Simulation summary

DFT-r2SCAN gives B on Ga's site in amorphous InGaZnO4 (mean over sites, Fermi level at the valence band's top, against α-rhombohedral B and α-Ga) (remark: the same calculation in HSE06 failed its lab check; a learned potential made the glass) an E_f (q = +1) of -0.99 eV and an E_f (q = 0) of -1.06 eV.